DFT results

crystal  system  method  remark  segregation energy from a substitutional site in bulk Cu (negative if bound) [eV]
In solute at the Σ13 (510)/[001] symmetrical tilt grain boundary of fcc Cu  solute on the Cu site 1.2 Å away from the interface plane, boundary area of 0.98 nm² per solute atom  DFT-r2SCAN  this method missed its lab check  -0.36